Calculated properties

* Rb$_4$HCl$_3$ (P4/mmm): PBEsol elastic tensor component C$_{13}$ 5.08 GPa, elastic tensor component C$_{33}$ 36.89 GPa, elastic tensor component C$_{44}$ 5.35 GPa, Poisson's ratio (Voigt–Reuss–Hill average) 0.274, longitudinal wave velocity of the polycrystalline aggregate 3.120 km s⁻¹, S-wave velocity of the polycrystalline material 1.742 km s⁻¹
* Nb3W2Mo2 (Fmm2), +1.5% biaxial strain in the (001) plane: r²SCAN atomic volume 16.9 A^3/atom
* In$_4$PSb$_3$ (Cm): PET-MAD-S 1.6 (machine-learned potential) formation energy -0.24 eV per atom
* WMoSe$_2$Te$_2$ (P3m1): LDA theoretical E$_g$^dir 1.158 eV
* LuIn$_3$ (Pm-3m): LDA+U (remark: doubtful) average Fermi velocity 7.060 10⁵ m/s
* NbN (I41md): LDA theoretical density 8.462 g/cm³, mean nearest-neighbour distance 2.194 Å, cell length a 2.870 Å, c 10.19 Å, average N-site bond length (6 nearest neighbors) 2.208 Å; vs experiment: NbN (cubic, Fm-3m): density = 8.47 g/cm³ (298 K)
* BaMn$_3$O$_7$ (Pmmn): r²SCAN maximum spin magnetic moment on a single atom 2.770 μ_B
* Hf$_2$VCN$_2$ (Imm2): PBEsol (remark: not the ground state; doubtful) atomic volume 10.8 A^3/atom
* ZrVSi$_2$ (Cmmm): PBE atomic volume 15.5 A^3/atom
* In$_3$Sb (Pmm2): LDA cell length a 3.111 Å, b lattice parameter 5.359 Å, c 6.079 Å, theoretical density 7.638 g/cm³, mean nearest-neighbour distance 3.111 Å, shortest In nearest-neighbour distance 3.111 Å
* Mo$_6$NiTe$_8$ (R-3): SevenNet-l3i5 (machine-learned potential) (remark: without LO-TO splitting) top zone-centre optical mode 221 cm-1
* InGa$_5$As$_6$ (Cm): PBE formation energy -0.33 eV per atom